First-principles data

Compound & Space group & System & Functional & Remark & Result \\
\hline
Ag2GaInSr & Imm2 & (010) facet, thickness t = 4.5 Å & DFT-HSE06 & - & WF 3.5 eV \\
CdSe & - & (10-10) film, about 11 Å thick & DFT-PBEsol & - & ionization potential (IP) 5.7 eV \\
CaRh2Al2 & P4/nmm & (100) surface, 4.3 Å film & PET-MAD-S 1.6 (machine-learned potential) & - & E_surf 1.3 J m-2 \\
strontium hydride iodide & - & S substitutional on I in a sheet, site fraction 1/8 & DFT (LDA) & - & total spin moment per cell 1 μB; maximum atom-resolved spin moment 0.636 μB \\
AgIn3As2Te2 & P-4m2 & - & DFT-PBEsol & - & computed ε(lowest unoccupied) − ε(highest occupied) 0.000 eV \\
SiTeV & P4/nmm & 2D slab, 1-layer & r2SCAN+D3(BJ) & - & WF 4.5 eV \\
CoAl5 & P-3m1 & - & PBEsol+DMFT & - & long-time d-shell moment in the paramagnet (maximum over sites) 0.341 μB; largest instantaneous d-electron local moment 1.407 μB \\
C2MnO6 & R-3 & 2D slab, 2-layer slab & DFT-HSE06 & - & conduction band minimum below the vacuum level 5.7 eV \\
Ag3Pt2 & R-3m & (10-11) facet, thickness t = 9.6 Å & PET-MAD-S 1.6 (machine-learned potential) & - & E_surf 1.4 J m-2 \\
AgBiCaSr & F-43m & neutral antisite Bi on the Ca sublattice, 32-atom host supercell & ωB97X & doubtful: the k-mesh, or the interpolation on it, may be too coarse & computed largest energy gap near the Fermi level 3.447 eV; computed ε(lowest unoccupied) − ε(highest occupied) 3.447 eV; total spin moment per cell 3 μB; maximum atom-resolved spin moment 0.239 μB \\
As3NPd2 & P21 & - & PET-MAD-S 1.6 (machine-learned potential) & - & transverse acoustic velocity v_T in polycrystalline form 2.523 km s⁻¹; Debye temperature derived from elastic moduli 331.2 K \\
Ag7Au3Zn & P3 & neutral antisite Zn on the Ag sublattice (next to 9 Ag and 3 Au), 33-atom host supercell & DFT-r2SCAN & - & mean radial shift ⟨Δr⟩ of the defect's first neighbours (negative if inward) -0.029 Å; max. displacement of host atoms 0.052 Å \\
RbSbS2 & P-1 & (001) surface, 11.5 Å film & TM & - & conduction band minimum below the vacuum level 2.7 eV \\
vacancy-ordered double perovskite cesium hexachlorotellurate(IV) & Fm-3m & (111) facet, thickness t = 12.0 Å & PBE0@PBE & - & computed min. direct gap 4.351 eV \\
CdS7SeZn7 & Pm & neutral S-site vacancy (site 4 of 7), 32-atom cell, chemical potentials of the pure elements & r2SCAN+rVV10 & - & defect formation enthalpy ΔH_f 4.1 eV \\
MgN4Zr3 & I4/mmm & (100) facet, thickness t = 4.5 Å & MACE-MPA-0 (machine-learned potential) & - & E_surf 1.2 J m-2 \\